Hf4O in R-3, neutral Hf monovacancy (14-fold site), 30 atoms/cell / r²SCAN (remark: doubtful: the moment doesn't fit the electron count, so bands are partly filled on this k-mesh) / net spin moment of the cell: 0.913 μB / largest spin moment on one atom: 0.102 μB
cubic indium phosphide in F-43m, Ti replacing In, substituted fraction x = 1/16 / r²SCAN+rVV10 / net spin moment of the cell: 1 μB / largest spin moment on one atom: 0.765 μB
NaBi2TaO6 in R3, neutral Ta monovacancy, 40 atoms/cell / GGA-PBEsol (remark: doubtful) / net spin moment of the cell: 0.378 μB / largest spin moment on one atom: 0.020 μB
K3Ir2O6 in R-3, Ba substituting for K, 1 in 12 / LDA (remark: doubtful: a missing or small moment may come from starting with too little spin, or none) / net spin moment of the cell: 0.000 μB / largest spin moment on one atom: 0.000 μB
CdHgC4N4S4 in P1, neutral N vacancy, 28-atom cell / LDA / net spin moment of the cell: 1 μB / largest spin moment on one atom: 0.434 μB
BaSrTl2I6 in R3, neutral Ba-on-Tl antisite (site 2 of 2), 30-atom cell / r²SCAN / net spin moment of the cell: 1 μB / largest spin moment on one atom: 0.343 μB
YSc6InN8 in R3m, neutral Sc monovacancy (site 5 of 6), 48 atoms/cell / r²SCAN (remark: doubtful: the moment doesn't fit the electron count, so bands are partly filled on this k-mesh) / net spin moment of the cell: 2.28 μB / largest spin moment on one atom: 0.448 μB
inverse spinel cobalt orthotitanate in Imma, neutral O monovacancy (next to 3 Co and 1 Ti), 28 atoms/cell / r²SCAN+rVV10 (remark: not the ground state) / net spin moment of the cell: 22 μB / largest spin moment on one atom: 2.619 μB
MoGe5N8 in Pmma, close dopant pair / GGA-PBEsol (remark: doubtful: the moment doesn't fit the electron count, so bands are partly filled on this k-mesh) / net spin moment of the cell: 1.333 μB / largest spin moment on one atom: 0.383 μB
CsLi2YBr6 in P1, Zn replacing Li (site 2 of 2), substituted fraction x = 1/6 / LDA / net spin moment of the cell: 1 μB / largest spin moment on one atom: 0.468 μB
TiAu2 in I4/mmm, Fe replacing Ti, substituted fraction x = 1/9 / r²SCAN (remark: doubtful) / net spin moment of the cell: 7.186 μB
calcium orthostannate in Imma, vanadium replacing Sn, substituted fraction x = 1/4 / LDA / net spin moment of the cell: 1 μB / largest spin moment on one atom: 1.081 μB
AlVO4 in P2/c, Mg substituting for Al, 1 in 4 / mTASK / net spin moment of the cell: 1 μB / largest spin moment on one atom: 0.460 μB
KZnSb in P-6m2, Al substituting for Zn, 1 in 8 / r²SCAN+D3(BJ) (remark: doubtful: the moment doesn't fit the electron count, so bands are partly filled on this k-mesh) / net spin moment of the cell: 0.778 μB / largest spin moment on one atom: 0.135 μB
zinc blende boron phosphide, Pt replacing B, substituted fraction x = 1/27 / GGA-PBEsol (remark: doubtful) / net spin moment of the cell: 0.116 μB / largest spin moment on one atom: 0.016 μB
24R-silicon carbide, Re replacing Si (site 6 of 8), 12.5% Re-doped / r²SCAN+D3(BJ) (remark: doubtful: the moment doesn't fit the electron count, so bands are partly filled on this k-mesh) / net spin moment of the cell: 0.816 μB / largest spin moment on one atom: 0.308 μB
ZnTiN2 in I-42d, neutral Zn-on-Ti antisite, 40-atom cell / GGA-PBEsol / net spin moment of the cell: 1.997 μB / largest spin moment on one atom: 0.189 μB
InGa7Te3Se5 in P3m1, P replacing Se (site 3 of 5), substituted fraction x = 1/15 / rVV10 (remark: doubtful) / net spin moment of the cell: 0.124 μB / largest spin moment on one atom: 0.029 μB
Ba2MnAs2O8 in P-1, Sn replacing As, substituted fraction x = 1/4 / GGA-PBEsol / net spin moment of the cell: 9 μB / largest spin moment on one atom: 3.958 μB
gamma-InSe in R3m, Au substituting for In (site 2 of 2), 25% Au / rVV10 (remark: doubtful) / net spin moment of the cell: 0.106 μB / largest spin moment on one atom: 0.043 μB
CuAl2-type iron digermanide, Zr replacing Fe, substituted fraction x = 1/8 / r²SCAN (remark: doubtful) / net spin moment of the cell: 11.01 μB
cubic barium stannate, Cr replacing Sn, substituted fraction x = 1/8 / GGA-PBEsol / net spin moment of the cell: 2 μB / largest spin moment on one atom: 1.762 μB
K3GeSe3 in C2/m, Ga replacing Ge, substituted fraction x = 1/4 / r²SCAN (remark: doubtful) / net spin moment of the cell: 0.500 μB / largest spin moment on one atom: 0.064 μB
AlSeO4F in P-1, neutral F monovacancy, 28 atoms/cell / WC / net spin moment of the cell: 1 μB